DFT results

1. α-SnO (space group P4/nmm), sheet, 1 layer: PBE+D3(BJ) electron affinity 2.36 eV [expt.: SnO (P4/nmm): electron affinity 3.8 eV (printed film about 4 nm thick, UPS)]
2. AlSc2Ga3N6(10-10) surface (space group #157), 14.8 Å film: DFT (PBE) electron affinity 2.17 eV
3. PtK2C2, thin (11-20)-oriented layer, about 10 Å thick (on the ordered crystal's own axes), with Cs for the outermost K: HSE06@PBE electron affinity 0.91 eV
4. anatase-type ZrO2(110) surface (space group #141), 5.7 Å film: DFT (PBEsol) electron affinity 2.78 eV [expt.: ZrO2 (phase not stated): electron affinity 2.5 eV]
5. CdCl2-type CoCl2, freestanding sheet, 2 layers: LDA+U electron affinity 5.36 eV
6. Al2CO(11-20) surface (space group #187), 5.2 Å film: HSE06@PBE electron affinity 2.70 eV
7. InBiSe3 (space group #160), freestanding sheet, 2 layers: PBE+D3(BJ) (remark: doubtful) electron affinity 4.49 eV
8. Ga2O3, thin (100)-oriented layer, about 12 Å thick, with In for the outermost Ga: DFT (LDA) electron affinity 4.71 eV
9. chalcopyrite SnCdAs2(110) surface, 6.5 Å film: DFT (PBE) electron affinity 4.66 eV [expt.: SnCdAs2 (I-42d): electron affinity 4.9 eV]
10. BiSbI6 (space group #146), freestanding sheet, 3 layers: HSE06@PBE electron affinity 3.71 eV
11. r-BN (space group R3m), sheet, 3 layers: PBE0@PBE (remark: doubtful) electron affinity 0.52 eV [expt.: BN (cubic, F-43m): electron affinity -0.3 eV]
12. Al2Si2O7, thin (001)-oriented layer, about 9 Å thick (on the ordered crystal's own axes), with Ga for the outermost Al: hybrid DFT (HSE06) electron affinity 2.18 eV